Formula & Symmetry & Case & Method & Remark & Result \\
\hline
CrB-type AlHf & - & (111) single crystal, transport along [10-1], fully diffuse surface scattering (p = 0) & r2SCAN + a Boltzmann size-effect model & not checked against measurements; its bulk resistivity comes from a calculation that missed its lab check & resistivity of a 5 nm wide square wire at 295 K 62.8 uOhm cm; resistivity of a 10 nm wide square wire at 295 K 44.8 uOhm cm; resistivity of a 20 nm wide square wire at 295 K 36.1 uOhm cm \\
hcp rhenium & - & (11-20) single crystal, transport along [0001], fully diffuse surface scattering (p = 0) & PBEsol + a Boltzmann size-effect model & not checked against measurements; the lattice has imaginary phonons at 295 K in one or more functionals & resistivity of a 5 nm wide square wire at 295 K 18.0 uOhm cm; resistivity of a 10 nm wide square wire at 295 K 13.8 uOhm cm; resistivity of a 20 nm wide square wire at 295 K 11.6 uOhm cm \\
L12 Ga3Lu & - & orientation-averaged, single crystal, diffuse surface scattering (p = 0) & RPBE + a Boltzmann size-effect model & not checked against measurements; its bulk resistivity comes from a calculation that missed its lab check & resistivity of a 5 nm wide square wire at 295 K 33.0 uOhm cm; resistivity of a 10 nm wide square wire at 295 K 23.4 uOhm cm; resistivity of a 20 nm wide square wire at 295 K 18.6 uOhm cm; resistivity of a 50 nm wide square wire at 295 K 15.8 uOhm cm \\
alpha-wolfram & - & orientation-averaged, single crystal, diffuse surface scattering (p = 0) & PBEsol + a Boltzmann size-effect model & not checked against measurements & resistivity of a 5 nm wide square wire at 295 K 20.5 uOhm cm; resistivity of a 10 nm wide square wire at 295 K 12.8 uOhm cm; resistivity of a 20 nm wide square wire at 295 K 8.86 uOhm cm; resistivity of a 50 nm wide square wire at 295 K 6.48 uOhm cm \\
niobium(II) sulfide & P-6m2 & (11-20) single crystal, transport along [0001], fully diffuse surface scattering (p = 0) & r2SCAN + a Boltzmann size-effect model & not checked against measurements; its bulk resistivity comes from a calculation that missed its lab check & resistivity of a 5 nm wide square wire at 295 K 22.3 uOhm cm; resistivity of a 10 nm wide square wire at 295 K 17.4 uOhm cm; resistivity of a 20 nm wide square wire at 295 K 15.1 uOhm cm \\
Ti-Re compound TiRe & Pm-3m & (001) single crystal, transport along [100], fully diffuse surface scattering (p = 0) & r2SCAN + a Boltzmann size-effect model & not checked against measurements; its bulk resistivity comes from a calculation that missed its lab check & resistivity of a 5 nm wide square wire at 295 K 19.3 uOhm cm; resistivity of a 10 nm wide square wire at 295 K 12.8 uOhm cm; resistivity of a 20 nm wide square wire at 295 K 9.53 uOhm cm \\
lutetium monosilicide & Cmcm & (101) single crystal, in-plane transport perpendicular to [10-1], fully diffuse surface scattering (p = 0) & r2SCAN + a Boltzmann size-effect model & not checked against measurements; its bulk resistivity comes from a calculation that missed its lab check & resistivity of a 5 nm wide square wire at 295 K 117 uOhm cm; resistivity of a 10 nm wide square wire at 295 K 72.1 uOhm cm; resistivity of a 20 nm wide square wire at 295 K 50.3 uOhm cm \\
YCu2Si2 & I4/mmm & averaged over orientations, single crystal with fully diffuse surfaces & r2SCAN + spin-orbit coupling + a Boltzmann size-effect model & not checked against measurements; its bulk resistivity comes from a calculation that missed its lab check & resistivity of a 5 nm wide square wire at 295 K 40.9 uOhm cm; resistivity of a 10 nm wide square wire at 295 K 25.4 uOhm cm; resistivity of a 20 nm wide square wire at 295 K 17.5 uOhm cm; resistivity of a 50 nm wide square wire at 295 K 12.7 uOhm cm \\
Li-Pd-Sn compound LiPd2Sn & Fm-3m & (110) single crystal, transport along [1-10], fully diffuse surface scattering (p = 0) & r2SCAN + a Boltzmann size-effect model & not checked against measurements; its bulk resistivity comes from a calculation that missed its lab check; the phonons aren't converged; the lattice has imaginary phonons at 295 K in one or more functionals & resistivity of a 5 nm wide square wire at 295 K 27.0 uOhm cm; resistivity of a 10 nm wide square wire at 295 K 18.1 uOhm cm; resistivity of a 20 nm wide square wire at 295 K 13.5 uOhm cm \\
hcp elemental magnesium & P6_3/mmc & orientation-averaged, single crystal, diffuse surface scattering (p = 0) & PBEsol + a Boltzmann size-effect model & not checked against measurements & resistivity of a 5 nm wide square wire at 295 K 22.1 uOhm cm; resistivity of a 10 nm wide square wire at 295 K 13.0 uOhm cm; resistivity of a 20 nm wide square wire at 295 K 8.35 uOhm cm; resistivity of a 50 nm wide square wire at 295 K 5.49 uOhm cm \\
L10 TiGa & P4/mmm & (110) top surface, current along [001], single crystal with fully diffuse surfaces & r2SCAN + a Boltzmann size-effect model & not checked against measurements; its bulk resistivity comes from a calculation that missed its lab check & resistivity of a 5 nm wide square wire at 295 K 52.1 uOhm cm; resistivity of a 10 nm wide square wire at 295 K 38.5 uOhm cm; resistivity of a 20 nm wide square wire at 295 K 31.4 uOhm cm \\
ZrSi2-type hafnium disilicide & - & (100) single crystal, transport along [001], fully diffuse surface scattering (p = 0) & r2SCAN + a Boltzmann size-effect model & not checked against measurements; its bulk resistivity comes from a calculation that missed its lab check & resistivity of a 5 nm wide square wire at 295 K 39.9 uOhm cm; resistivity of a 10 nm wide square wire at 295 K 25.9 uOhm cm; resistivity of a 20 nm wide square wire at 295 K 18.6 uOhm cm \\